Simulation summary

β-Si3N4(0001) surface with 6.0 NH2 groups and 6.0 NH groups per nm², etch step (*N)2(*NH)Si(OH) + H2O(g) + H2O(g) → (*N)(*NH)Si(OH)2 + *NH + H2O(g) (H2O breaking the Si-N back bond (to *N), with a second H2O as the proton's relay), lateral cell size: 1.50 nm² | r2SCAN+rVV10 (remark: this method missed its lab check on barriers; a lower path may exist) | E(TS) − E(adsorbed reactants) 2.06 eV | barrier height relative to the separated reactants 0.95 eV | E(TS) − E(adsorbed products) 0.43 eV | ΔE_overall (maximum of later-state minus earlier-state energy, incl. desorption) 2.06 eV
silicon-rich amorphous SiN:H network in which H makes up 13% of the atoms (Si52N56H16 cell), reaction Si-Si + NH3 → Si-NH2 + H-Si of one molecule with one Si-Si bond, 3 typical bonds, averaged | r2SCAN on r2SCAN+rVV10 geometries (remark: barely checked against measurements; the glass is a bond-switching model; probably about 0.2 eV too low, to judge by coupled cluster on molecules; many such bonds gave no path; at some sites a higher saddle may lie on the way; at some sites it includes the molecule's move from another atom, where it may react more easily) | ETS − E(lowest state of the molecule beside the bond) 2.02 eV